We ran GGA-PBEsol on Ta2MoWIr6Co6 (Imm2) and found that its longitudinal sound velocity v$_{l}$ (polycrystalline) is 5.658 km/s, its transverse acoustic velocity v$_{T}$ in polycrystalline form is 3.120 km/s and its Debye temperature from elastic constants is 439.3 K.
We ran HSE on a neutral Nb-on-Rh antisite defect in cubic Nb$_{6}$FeRh (Pm$\bar{3}$) (32-atom simulation cell, with respect to the elemental phases) (remark: doubtful: it includes the strain energy of another functional's geometry) and found that its E$_{form}$ is 2.06 eV.
We ran GGA-PBEsol on orthorhombic WVO$_{4}$ (Pmn2$_{1}$) and found that its near-Fermi-level density of states (DOS, window half-width ≈ 0.4 eV) is 0.463 states/eV per atom, its spin polarization P close to the Fermi level is 34.51 % and its largest local magnetic moment (spin contribution) is 1.154 Bohr magnetons.
When rhombohedral Sr$_{3}$Sb$_{2}$S$_{4}$Te$_{2}$ (R$\bar{3}$m) is calculated with HSE06+D3(BJ), the computed widest DOS gap near the Fermi level E$_{F}$ is 1.265 eV and the computed energy gap between occupied and unoccupied states is 1.265 eV.
When an As-on-Se substitution (4-fold site) in monoclinic lanthanum(III) selenide (P2$_{1}$/m) (site fraction 1/24) is calculated with LDA (remark: doubtful: it includes the strain energy of another functional's geometry), the ΔE$_{sub}$ is 2.45 eV.
We ran r²SCAN on a Ca-on-K substitution in monoclinic K$_{2}$Na$_{3}$AuO$_{4}$ (C2/m) (site fraction 1/6) and found that its total spin moment per cell is 1 Bohr magnetons and its largest local magnetic moment (spin contribution) is 0.205 Bohr magnetons.
We ran GGA-PBEsol on triclinic Bi$_{8}$S$_{9}$O$_{3}$ (P1) and found that its average volume per atom is 23.7 Å3/atom.
When the monoclinic B$_{4}$P$_{2}$AsSb (010) surface (Cm) (film thickness 8.4 Å) is calculated with GGA-PBEsol, the ionization potential (IP) is 5.28 eV.